| Compound | Space group | Case | Functional | Work function [eV] |
|---|---|---|---|---|
| (110)-oriented Mg2MnPd6 surface | No. 136 | - | r²SCAN | 4.44 |
| Ta5W | C2/m | (11-2) surface | r²SCAN | 4.83 |
| (130)-oriented Fe4Si2Y surface | No. 58 | - | r²SCAN | 4.06 |
| Ta3Te2 | I4/mmm | (001) surface | r²SCAN+rVV10 | 3.77 |
| (10-11)-oriented Hf5Sb3 surface | No. 193 | - | r²SCAN | 3.73 |
| (001)-oriented Au2Nb3 surface | No. 139 | - | r²SCAN | 4.73 |
| (210)-oriented A15 Mo3Pt surface | - | - | r²SCAN+rVV10 | 4.61 |
| (101)-oriented HfPtZn surface | No. 62 | - | PBEsol | 4.30 |